Computed values

An ordered monolayer of the thiol C6H6S (R-SH → RS* + ½ H2, R = phenyl) on pristine Ni(111) (4.81 molecules per nm², 2 per cell) was studied in r²SCAN+rVV10 on rev-vdW-DF2 geometries (remark: this kind of calculation missed its lab check; such changes were mostly too negative), where its WF shift vs. uncoated substrate equals -1.80 eV.

The reaction CH3Cl(g) → CH3* + Cl* (dissociative adsorption) at two neighbouring atoms of a step's edge (bare Si and bare Si) on 4H-SiC(000-1) with bilayer-height steps and H termination away from the reaction site (2.62 nm² cell) was studied in ωB97M-V//r²SCAN+rVV10 (remark: not checked against measurements; a structure isn't fully relaxed; its electronic state is in doubt), where its overall reaction energy, from the separated reactants to the product equals -5.20 eV.

Within rev-vdW-DF2, the reaction Ru(EtCp)(dmpd)* + O* → Ru(EtCp)* + CH3C(CH2)CHC(CH3)CH2O* on Ru(10-11) (dmpd: 2,4-dimethylpentadienyl) (remark: this method missed its lab check; only an estimate, as no saddle converged) is found to have an activation energy relative to the separately adsorbed reactants of 0.60 eV.

Within DFT (PBEsol), the band of the Zr-O stretch of OH bonded to Zr (mixed with the bend of OH bonded to Zr; 2 modes per cell) at the reacting site before the step Zr-O-H* + HfCl4 → Zr-O-HfCl3* + HCl (earlier: ZrCl4 binds at O-H and loses Cl as HCl, then H2O replaces the grafted group's Cl with OH, releasing HCl (three times)) on low-cristobalite SiO2(101) (single-silanol coverage: 4.9 nm⁻²) (1.6 nm² cell) (remark: such values missed their lab check in r2SCAN+rVV10; less sure, as it couples to atoms that were held) is found to have an intensity-weighted average harmonic wavenumber of 527 cm^-1.

Within PBEsol at r²SCAN's lattice, a substitutional Si impurity at the Al site next to the Al vacancy in theta-aluminum(III) oxide in C2/m (charge -2, C2h symmetry) is found to have an average Si–O bond length over 2 bonds to the defect Si of 1.754 Å.

the reaction Ir(cyclo[CCH2CH2CHCHCH2CH2CH])(Cp)* → Ir(Cp)* + cyclo[CCH2CH2CHCHCH2CH2CH]* on Ir(100) was studied in rev-vdW-DF2 (remark: this method puts whole depositions too far uphill; an adsorbate's ring lies on the surface, and has nearly left its metal), where its reaction energy at infinite separation of the adsorbed species equals -0.22 eV.

Within PBEsol on r²SCAN geometries, one impact of a neutral 15 eV Ar atom on Cl-covered monoclinic HfO2(-111) with 2.3 terminal (on-top) and 6.9 bridging Cl per nm² (incident along the normal, aimed at a point 0.1 Å from the highest Hf atom, on a line that passes 0.10 Å from Hf at the top and 1.27 Å from O 1.5 Å below the top, slab at 0 K, at the moment of the greatest force on the projectile) (remark: not checked against measurements; one trajectory, not a mean) is found to have a potential energy V (zero for the slab at rest with the projectile far away) of 9.62 eV.

The reaction N-H* + WF6 → N-WF5* + HF (first ligand exchange) on TiN(111), with a full layer of NH in the places of the next N (0.93 nm² cell) was studied in r²SCAN+rVV10 (remark: this method missed its lab check on barriers; a higher saddle may lie on the way; a lower path may exist; the path ends above the lowest product, and the step's own rise may be far lower), where its max(Ej − Ei) over all states i and later states j of the reaction path, including the desorbed state equals 2.06 eV.

An O atom (neighbours Zn at 1.98 Å (which has 4 O), In at 2.17 Å (5 O), In at 2.21 Å (6 O), In at 2.32 Å (6 O); 2.87 Å from the defect) at interstitial H (charge -1; as H on metal; nearest metals In at 1.8 Å, Zn at 2.2 Å, Zn at 2.5 Å, In at 2.7 Å and In at 3.0 Å) in amorphous ternary oxide containing indium and zinc in a mole ratio of 2 to 1 was studied in LAK on r²SCAN geometries (remark: such values missed their lab check; a learned potential made the glass; usually not the lowest form at this charge; includes a lasting rearrangement of the glass; the sign means little, as η is near 1), where its electric quadrupole coupling constant C_Q of the O-17 nucleus equals -2.40 MHz and its electric-field-gradient (EFG) asymmetry η equals 0.77.

an α-In2Se3-type monolayer of In2S2Se (S-In-S-In-Se from the bottom) (the polar form is the one with its fourfold metal below, in a form with the polarity reversed, on its own relaxed lattice) was studied in DFT (PBEsol) (remark: not checked against measurements), where its ΔE relative to the polar phase equals 0.08 meV per 5-atom cell.

Within RPBE, an isolated Ta adatom on W(211) (remark: the same calculation in r2SCAN+rVV10 missed its lab check on metal adatoms) is found to have an adsorption energy referenced to the isolated gas-phase atom (negative if bound) of -7.275 eV.

the polar Pca2₁ phase of HfO2 with 3.12 cat.% La and H on 1.56% of anion sites (stress-free, one quasi-random Hf31LaO63H cell) was studied in r2SCAN meta-GGA, where its tr(ε^S)/3 (static, relative) equals 21.8, its clamped static relative permittivity along a (long axis) equals 19.3, its static dielectric constant along b at fixed strain equals 23.7 and its static k value along the polar c axis at fixed strain equals 22.5.

Within DD-r²SCAN, Y on Ge's site in α-quartz GeO2 in P3121 (net spin 1 μB at charge 0 and 0 μB at charge -1) (remark: the same atoms are lower as another defect; such values missed their lab check) is found to have a vertical optical emission energy, conduction band to defect, charge 0 before capture of 2.51 eV, a vertical electron photoionization energy of the defect in charge state -1 of 6.20 eV, a classical (Franck-Condon) emission energy for radiative hole capture at charge -1 of 1.63 eV and a vertical photoionisation energy for hole release from charge state 0 of 5.31 eV.

Within r2SCAN meta-GGA, a N-on-B antisite defect in hexagonal boron nitride (net spin 1 μB at charge +1 and 0 μB at charge 0) (remark: other motions may carry the capture; such barriers missed their lab check, and real ones can be far lower) is found to have a Marcus electron-capture barrier, q = +1 of 1.48 eV.

An S atom (in F2S, which has no bond to the surface; bonded to 2 F) of reacted SF4 (split into F2S (with no bond to the surface) and 2 × F (on Si)) on Si(100)-(2×1), with one Cl on each dimer atom (coverage 0.85 per nm²) was studied in r²SCAN on r²SCAN+rVV10 geometries (remark: other products may be lower; less sure, as electrons probably drifted into a level that the hole pulls down), where its Bader charge of S with the core hole (hole charge included) equals 1.34 e and its increase in the adsorbate's Bader electron population with the core hole (an overestimate of the charge transfer) equals 0.33.

A substitutional N impurity at the O site next to a substitutional P impurity at the Si site in tetragonal hafnium(IV) silicate in I41/amd (charge +1, spin 1/2, about Cs symmetry, nucleus: O with 1 P at 1.54 Å and 2 Hf at 2.21 to 2.36 Å, 2.66 Å from the atom with the most spin, mean of 2 alike) was studied in HSE06 hybrid DFT, where its spin-up minus spin-down p occupation in the atom's PAW sphere equals 0.024 electrons.